charge-compensated Gd-doped tetragonal Hf$_{0.5}$Zr$_{0.5}$O$_2$ (P42/nmc) with Gd on 6.25% of cation sites and vacancies on 1.56% of O sites, clamped to the polar phase's (111) plane at -2% biaxial strain, in its own lowest orientation, one quasi-random Hf15Zr15Gd2O63 cell by r2SCAN (remark: the same calculation in r2SCAN+rVV10 missed its lab check; the tetragonal cell is distorted, and is tetragonal only on average) => energy relative to the polar Pca21 film -5.3 meV per formula unit